Simulation summary

Task: estimate the HSE06@PBE result for the (110) chalcopyrite GaAgSe2 surface (8.6 Å film).
Answer: ionization potential (IP) 6.41 eV

Q: What does PBEsol give for the (010) ordered Mg0.8Zn0.2O surface [Immm] (8.4 Å film)?
A: The ionization potential (IP) is 4.97 eV.

Q: What does PBE give for the (11-20) AlIn2As2Sb surface [P3m1] (6.5 Å film)?
A: The ionization potential (IP) is 4.98 eV.

Q: What does HSE03 give for a sheet of HfTiS4 [P2/m] (2 layers)?
A: The ionization potential (IP) is 6.47 eV.

Task: estimate the r2SCAN result for the (001) ordered Ge0.5Si0.5O2 surface [P-42_1m] (11.2 Å film).
Answer: ionization potential (IP) 6.78 eV

Q: What does HSE06 give for a two-dimensional (2D) nanosheet of Ge2Sc2Se5 [P-3m1] (2 layers)?
A: The ionization potential (IP) is 5.99 eV.

Q: What does PBEsol give for a two-dimensional (2D) nanosheet of ZrPI (remark: doubtful)?
A: The ionization potential (IP) is 6.40 eV.

Task: estimate the PBE+D3(BJ) result for the (100) BeLiP surface [P4/nmm] (9.0 Å film).
Answer: ionization potential (IP) 4.44 eV

Task: estimate the LDA result for the (110) SnTiS4 surface [Imma] (7.5 Å film).
Answer: ionization potential (IP) 6.16 eV

Task: estimate the r²SCAN+D4 result for a sheet of AlCl3 [C2/m] (3 layers).
Answer: ionization potential (IP) 8.17 eV

Task: estimate the vdW-DF-C09 result for a two-dimensional (2D) nanosheet of Bi4Sb2Te2S7.
Answer: ionization potential (IP) 6.10 eV

Q: What does SCAN give for the (10-10) wurtzite AlAs surface (17.4 Å film)?
A: The ionization potential (IP) is 5.58 eV.
Experiment gives AlAs (F-43m) an ionisation energy of 6 eV.

Task: estimate the PBEsol result for the (11-20) surface of Ga3AlAs4 [P3m1] (10.1 Å film).
Answer: ionization potential (IP) 5.13 eV

Q: What does rev-vdW-DF2 give for a two-dimensional (2D) nanosheet of BiSnSbTe4 [C2/m] (1 layer)?
A: The ionization potential (IP) is 5.17 eV.

Task: estimate the PBE result for the (11-20) Ge4Si3C surface [P3m1] (9.5 Å film).
Answer: ionization potential (IP) 4.72 eV

Q: What does PBEsol give for the (100) Te8S surface [C2] (7.4 Å film)?
A: The ionization potential (IP) is 4.83 eV.